Task: estimate the r2SCAN result for Au2Cd3 in P-3m1.
Answer: average volume per atom 21 Å³/atom

Q: What does r2SCAN give for ZrNbB<sub>2</sub> in #38?
A: The root mean square Fermi velocity is 5.40 10⁵ m/s.

Task: estimate the r2SCAN result for antiperovskite Y<sub>3</sub>InC.
Answer: root mean square Fermi velocity 2.73 10⁵ m/s, a-axis plasma frequency 0.72 eV, plasma frequency ω<sub>p</sub> along b 0.72 eV and ω<sub>p</sub> (E ∥ c) 0.72 eV

Q: What does r2SCAN+rVV10 give for SbAsSe3 in Pnma?
A: The calculated bandgap is 0.7 eV.

Task: estimate the r2SCAN result for Tc<sub>2</sub>Fe<sub>3</sub>Si in #141.
Answer: density ρ 8.63 g/cm^3, E<sub>hull</sub> (compound itself excluded from the hull) 128 meV atom⁻¹, E<sub>coh</sub> per atom 5.28 eV atom⁻¹ and DOS at E<sub>F</sub> 0.64 per eV per atom

Q: What does Boltzmann equation in the hybrid HSE06 give for ZnBeO<sub>2</sub> in #33 (temperature: 300)?
A: The κ<sub>l</sub>,avg (HSE06, T = 300 K) is 22.7 W m-1 K-1, the lattice thermal conductivity along the least conductive direction at 300 K (BTE, HSE06) is 20.35 W m-1 K-1, the ratio of maximum to minimum directional lattice thermal conductivity at 300 K from the Boltzmann transport equation with HSE06 is 1.18, the average phonon linewidth as a percentage of frequency at 300 K from a BTE calculation at the HSE06 level is 0.90 % and the off-diagonal share of the lattice thermal conductivity at 300 K in an HSE06 BTE calculation is 2.00 %.

Task: estimate the r2SCAN+U+rVV10 result for a CrI<sub>3</sub>(21-30) slab in #193.
Answer: surface energy σ 0.1 J/m2

Q: What does r2SCAN+rVV10 give for CoPd<sub>2</sub>Te<sub>2</sub> in #72?
A: The density ρ is 9.71 g/cm^3, the E<sub>hull</sub> (compound itself excluded from the hull) is 53 meV atom⁻¹, the E<sub>coh</sub> per atom is 4.02 eV atom⁻¹ and the DOS at E<sub>F</sub> is 0.38 per eV per atom.

Task: estimate the r2SCANh result for AgBSe<sub>2</sub> in #122.
Answer: calculated direct band gap 2.69 eV, calculated E<sub>gap</sub> with SO coupling 2.66 eV, density ρ 6.03 g/cm^3 and E<sub>hull</sub> (compound itself excluded from the hull) 46 meV atom⁻¹

Q: What does r2SCAN+rVV10 give for the (21-30) surface of Cs3O in P63/mcm (remark: perhaps lowered by a distortion)?
A: The surface energy σ is 0.1 J/m2.

Task: estimate the r2SCAN with independent particles and HSE06's gap, at long wavelengths result for CsSb<sub>2</sub>S<sub>4</sub> in #2.
Answer: static birefringence Δn (IPA) 0.321 and static refractive index in the independent-particle approximation 2.80

Q: What does HSE06 give for LuBiS3 in R3c?
A: The calculated direct band gap is 2.69 eV, the calculated E<sub>gap</sub> with SO coupling is 1.64 eV, the density ρ is 6.19 g/cm^3 and the E<sub>hull</sub> (compound itself excluded from the hull) is 27 meV atom⁻¹.

Measurements on Sr2SiS4 (monoclinic, P21/m) find a density of 3.23 g/cm³ (X-ray density).
Q: What does r2SCAN give for Sr<sub>2</sub>SiS<sub>4</sub> in #4?
A: The density ρ is 3.18 g/cm^3, the E<sub>hull</sub> (compound itself excluded from the hull) is -61 meV atom⁻¹ and the E<sub>coh</sub> per atom is 4.69 eV atom⁻¹.

Task: estimate the r2SCAN result for rock-salt YS in #225.
Answer: total magnetic moment per atom 0.0 μ_B/atom

Task: estimate the r2SCAN result for Pr3Rh7Pd2 in R-3m.
Answer: average volume per atom 18 Å³/atom

Q: What does r2SCAN give for SrAu<sub>3</sub>Al<sub>4</sub> in #123?
A: The total magnetic moment per atom is 0.0 μ_B/atom.